{"formula": "La4Cu6MnS10", "sg": "P-1", "case": "at 300 K", "xc": "DFT (r2SCAN)", "lattice thermal conductivity along the a axis within a single 100 nm grain [W/(m·K)]": 0.65, "lattice contribution to the thermal conductivity along b within one grain of size 100 nm [W/(m·K)]": 0.80, "κ_L ∥ c (within one 100 nm grain) [W/(m·K)]": 0.74}
{"formula": "Sr2Mn2SnO8", "sg": "C2/m, No. 12", "case": "at T = 600 K", "xc": "r2SCAN+U", "lattice thermal conductivity along the a axis within a single 100 nm grain [W/(m·K)]": 3.2, "lattice contribution to the thermal conductivity along b within one grain of size 100 nm [W/(m·K)]": 3.9, "κ_L ∥ c (within one 100 nm grain) [W/(m·K)]": 4.7}
{"formula": "Y2OS2", "sg": "P2_1/c, No. 14", "case": "at T = 600 K", "xc": "DFT (r2SCAN)", "lattice thermal conductivity along the a axis within a single 100 nm grain [W/(m·K)]": 1.6, "lattice contribution to the thermal conductivity along b within one grain of size 100 nm [W/(m·K)]": 2.0, "κ_L ∥ c (within one 100 nm grain) [W/(m·K)]": 1.7}
{"formula": "Ba2AlRuO6", "sg": "R-3m, No. 166", "case": "at T = 600 K", "xc": "DFT (r2SCAN)", "lattice thermal conductivity along the a axis within a single 100 nm grain [W/(m·K)]": 2.2, "lattice contribution to the thermal conductivity along b within one grain of size 100 nm [W/(m·K)]": 2.2, "κ_L ∥ c (within one 100 nm grain) [W/(m·K)]": 2.8}
{"formula": "spodiosite-type Ca2(PO4)Cl", "case": "at T = 300 K", "xc": "DFT (r2SCAN)", "lattice thermal conductivity along the a axis within a single 100 nm grain [W/(m·K)]": 2.0, "lattice contribution to the thermal conductivity along b within one grain of size 100 nm [W/(m·K)]": 3.4, "κ_L ∥ c (within one 100 nm grain) [W/(m·K)]": 2.2}
{"formula": "Cu4SiP8", "sg": "I41/a", "case": "at 300 K", "xc": "DFT (r2SCAN)", "lattice thermal conductivity along the a axis within a single 100 nm grain [W/(m·K)]": 0.75, "lattice contribution to the thermal conductivity along b within one grain of size 100 nm [W/(m·K)]": 0.75, "κ_L ∥ c (within one 100 nm grain) [W/(m·K)]": 0.98}
{"formula": "TlRe3Se4Cl2", "sg": "P-1, No. 2", "case": "at T = 600 K", "xc": "r2SCAN+rVV10", "lattice thermal conductivity along the a axis within a single 100 nm grain [W/(m·K)]": 0.43, "lattice contribution to the thermal conductivity along b within one grain of size 100 nm [W/(m·K)]": 0.24, "κ_L ∥ c (within one 100 nm grain) [W/(m·K)]": 0.26}
{"formula": "Ca2BrClF2", "sg": "P4mm, No. 99", "case": "at T = 300 K", "xc": "r2SCAN+rVV10", "lattice thermal conductivity along the a axis within a single 100 nm grain [W/(m·K)]": 3.7, "lattice contribution to the thermal conductivity along b within one grain of size 100 nm [W/(m·K)]": 3.7, "κ_L ∥ c (within one 100 nm grain) [W/(m·K)]": 1.3}